DFT results

According to DFT-HSE06, the neutral As_i defect in As8 Ga9 N1 (space group P31m, #157) (36-atom simulation cell, with respect to the elemental phases) (remark: doubtful: it includes the strain energy of another functional's geometry) has a defect formation enthalpy ΔHf of 2.2 eV.
At the DFT-HSE06 level, As1 Br1 Cl1 P1 Sr4 (space group P2/m, #10) shows a calculated Eg of 2.1 eV.
According to PET-OMat-S (machine-learned potential), Ga substituting for Si (site 2 of 2) in ZrTiPt2Si2 (space group P-4m2) (1 in 8) has a substitution energy of 0.2 eV.
According to OFR2, the neutral V_Se defect (next to 3 Ag, 2 As and 1 Sn) in Ag2 As1 Se4 Sn1 (space group P1, #1) (calculated in a cell of 32 atoms) has a N(E) within ~0.4 eV of EF of 0.284 states/eV per atom.
According to DFT-HSE06, a (11-20) slab of Cd1 Ga4 S1 Sb4 (space group R3m, #160) (8.6 Å thick film) has a surface energy σ of 0.5 J/m2.
According to HSEsol, a (11-20) slab of strontium hexafluorogermanate (SrGeF6) (space group R-3m, #166) (10.7 Å thick film) has an ionization potential of 11.1 eV.
At the DFT (LDA) level, a (11-20) slab of Cd1 Cl6 Sn1 (space group R-3, #148) (9.4 Å thick film) shows an electron affinity χ of 6.6 eV.
At the DFT-HSE06 level, As2 Cu5 Sb1 Se8 (space group P1, #1) (intermediate defect pair) shows a N(E) within ~0.4 eV of EF of 0.325 states/eV per atom.
At the DFT-HSE06 level, a (110) slab of Cr2 Fe1 Se4 (space group C2/m, #12) (10.2 Å thick film) shows a total magnetic moment per atom of 1.4 μ_B/atom.
At the DFT (LDA) level, the neutral Ga_i defect in Ga1 La3 O1 (space group P4/mmm, #123) (calculated in a cell of 25 atoms) shows a N(E) within ~0.4 eV of EF of 0.742 states/eV per atom.
According to PET-OMat-S (machine-learned potential), a (100) slab of As4 Cd2 Ge1 Sn1 (space group I-42m, #121) (8.8 Å thick film) has a surface energy σ of 0.5 J/m2.
According to HSE06+D3, Hf4 S10 Sn1 (space group C2/m, #12) has a calculated Eg of 1.8 eV.